Calculated properties

Q: What does LDA give for Hg6SeSTe4 [C2] (remark: doubtful: it includes the strain energy of another functional's geometry)?
A: The alloy formation enthalpy from the C2 parent compounds Hg3SeTe2 and Hg3STe2 is -0.097 meV/atom.